molecular N2 trapped interstitially in an amorphous In/Ga/Zn oxide, In:Ga:Zn = 4:1:1, q = 0, uncoordinated N2 molecule, no metal bonded to either N / r²SCAN (remark: a learned potential made the glass) / N–N bond length: 1.095 angstrom / harmonic frequency of the defect's highest localized mode with the host clamped: 2372 1/cm / average Bader charge of those N atoms: -0.05 e
N2 as a molecular interstitial in an amorphous InGaZnO4 model obtained by cooling at 3 K ps⁻¹, q = 0, uncoordinated N2 molecule, no metal bonded to either N / r²SCAN (remark: a learned potential made the glass) / N–N bond length: 1.097 angstrom / harmonic frequency of the defect's highest localized mode with the host clamped: 2352 1/cm / average Bader charge of those N atoms: -0.06 e